First-principles data

Y_i in amorphous Cu50Zr50 (largest interstitial voids as initial sites, relaxed, arithmetic mean over sites) was studied in PBEsol on r²SCAN geometries (remark: not checked against measurements; a learned potential made the glass), where its solution energy referenced to bulk Y equals 0.85 eV. Within PBEsol ΔSCF on HSE06 geometries, a Hf atom (bonded to 6 O at 2.02 to 2.23 Å; 3.3 Å from the defect's centre; 0.6 Å into the amorphous HfO2 from the interface) at an O vacancy with added N (charge +5; 1.6 Å into the amorphous In2O3 from the interface) in a stack of amorphous HfO2 on amorphous In2O3 (remark: atoms' shifts narrowly missed their lab check; one small model of the interface; includes a wider rearrangement of the stack; atoms move off their sites; the frozen core made Hf's shifts 21% too large in test molecules) is found to have a Hf 4f XPS peak shift toward higher binding energy from the average position inside the amorphous HfO2 before the defect is introduced of 0.44 eV, a Hf 4f initial-state shift with respect to the average binding energy in the interior of the amorphous HfO2 without the defect of 0.52 eV and a ΔBE(Hf 4f), final-state component, w.r.t. avg. BE inside defect-free a-HfO2 of -0.08 eV. Within rev-vdW-DF2, the band of the antisymmetric Mo-O stretch of O bonded to Mo (one mode per cell) at the reacting site after the step O-H* + MoO2Cl2 → O-MoO2Cl* + HCl on amorphous InGaZnO4 with 6.9 OH per nm² (1.2 nm² cell) (remark: not checked against measurements; one small patch, and a learned potential made the glass; the product may have lower forms) is found to have an absolute IR intensity A per cell (E-field perpendicular to the surface) of 25 km/mol. Within HISS, W substituting for Al in aluminium nitride (total spin moment of 2 μB in the +1 charge state and 3 μB in the 0 charge state) (remark: the spin is unsure; such values missed their lab check) is found to have a photoluminescence linewidth at 0 K for recombination of a valence-band hole with the defect in charge state 0 of 0.49 eV. The reaction O-Ru(C5H5)* + O3 → O-Ru(C5H5O3)* (oxidant's insertion; following O-H* + RuCp2 → O-Ru(C5H5)* + CpH; the grafted Ru is bonded to one O and one OH of the surface) on α-cristobalite SiO2(101) with 4.9 Q3 silanols (single Si-OH) per nm² (surface supercell of 1.63 nm²) was studied in RPBE//r²SCAN+rVV10 (remark: not checked against measurements; a barrierless path may exist; a spin crossing wasn't calculated; its electronic state is in doubt; one determinant describes ozone poorly), where its ΔE_TS with reactants at infinite separation as reference equals 0.42 eV and its reverse barrier (largest rise from a minimum to a saddle) equals 0.66 eV. A defect pair of Al substituting for Ga and F substituting for N in gallium mononitride (charge +1, spin 1/2, about Cs symmetry, nucleus: Ga with 3 N at 1.89 to 1.91 Å, 3.4 Å from the atom with the most spin, mean of 2 alike) was studied in hybrid DFT (HSE06) (remark: this charge is never the stable one), where its ⁶⁹Ga quadrupole coupling constant equals 80.6 MHz, its asymmetry parameter of the electric-field-gradient (EFG) tensor equals 0.05, its Voronoi spin population of the atom equals 0.059 electrons, its s-projected spin magnetization within the atom's PAW sphere equals 0.006 electrons, its p contribution to the site's PAW-sphere spin magnetisation equals 0.020 electrons and its d-orbital spin population in the atom's PAW sphere equals 0.003 electrons. Within hybrid DFT (HSE06), the F interstitial in alpha-gallia (R-3c, #167) (net charge -1 e) is found to have an on-site IFC of F (softest axis) of 9.5 eV/Å², a F self-force constant in the principal direction of intermediate stiffness of 9.5 eV/Å² and a maximum principal value of the onsite force-constant tensor Φ_ii of the fluorine atom of 25.8 eV/Å². Within ωB97M-V/SMD//B3LYP-D4 with no outer waters, aqueous-phase [Rh(C3H4N2)(H2O)5]3+ (octahedral, singlet, ligand bound by 1 ring N, protonated at ring N; ligand, in any protonation state: imidazole) is found to have a Wiberg bond order of the Rh–N(ring) bond of 0.54, a smallest Rh–O(water) Wiberg bond index (WBI) of 0.27 and a largest Wiberg index between rhodium and any aqua ligand of 0.36. gaseous Rh(NH2)F5 was studied in PBE0-D3(BJ)//ωB97X-D3(BJ) (remark: spin-contaminated), where its energy of the quartet relative to the doublet equals 4.9 kJ/mol. gaseous SOBr (name: bromooxosulfur) was studied in binary-encounter-Bethe (BEB) theory on G0W0 levels//ωB97X-D3(BJ) (remark: not checked against measurements), where its electron-impact total ionization cross section (TICS) at 10 eV equals 0.0205 Å², its electron-impact total ionization cross section (TICS) at 12 eV equals 0.269 Å², its electron-impact total ionization cross section (TICS) at 15 eV equals 1.36 Å², its electron-impact total ionization cross section (TICS) at 20 eV equals 3.33 Å², its electron-impact total ionization cross section (TICS) at 30 eV equals 6.08 Å² and its electron-impact total ionization cross section (TICS) at 50 eV equals 8.31 Å². A Ga atom (with a share of the trapped electrons; neighbours O at 1.92, 1.94, 2.00 and 2.04 Å; nearest metal Ga at 2.49 Å; 3.25 Å from the defect) at interstitial H (charge -1; as a hydroxyl; nearest metals Ga at 2.4 Å, In at 2.6 Å, Ga at 2.7 Å, Ga at 2.8 Å and Ga at 3.1 Å) in non-crystalline In-Ga oxide of metal composition In:Ga = 1:2 was studied in DFT (r2SCAN) (remark: not checked against measurements; a learned potential made the glass; metals trap two of the electrons, and in HSE06 such forms are almost never as stable as charge +1; includes a lasting rearrangement of the glass; without the cell's charged background, about 0.2 eV higher per unit of positive charge; with the core hole its sign may differ), where its initial-state Ga 1s core-level binding energy shift relative to the Ga average in the defect-free film equals 0.15 eV and its initial-state contribution to the Ga 1s binding energy shift, referenced to the same atom with no defect present equals -0.07 eV. Within DFT (r2SCAN), Hf_i in amorphous Ta4N (largest interstitial voids as initial sites, relaxed, arithmetic mean over sites) (remark: a learned potential made the glass) is found to have a QTAIM charge of Hf at the saddle point of the hop with the smallest migration barrier of 1.07 e, a Bader atomic volume of Hf at the saddle point of the lowest-barrier jump of 15.5 Å^3, a magnetic moment of Hf at the saddle point of the lowest-barrier hop of 0 μ_B and a distance between Hf and the closest neighboring atom at the saddle point of the lowest-barrier jump of 2.23 Å.